Simulation summary

[DFT (r2SCAN)] Ni_Si at the (101) twin boundary of MnP-type NiSi, most stable site, one antisite atom per 1.01 nm²: shortest Ni-Si bond length at the antisite atom = 2.32 Å, minimum Ni-Ni interatomic distance measured from the antisite atom = 2.34 Å, Bader charge of the Ni antisite = -0.17 e, atomic volume of the Ni antisite from Voronoi tessellation = 13.2 Å³